DFT results

crystal, space group, case, theory, result
alpha-zinc(II) sulfate, -, +0.8% uniaxial strain along [010], PET-OMAD-S+D3(BJ) (machine-learned potential), "energy relative to the unstrained cell 0.214 meV/atom; uniaxial stress, positive in tension 0.730 GPa"
MgZn7O8, C2/m, +0.5% biaxial strain in the (001) plane, PBEsol, "energy relative to the unstrained cell 0.339 meV/atom; mean in-plane stress, positive in tension 1.315 GPa"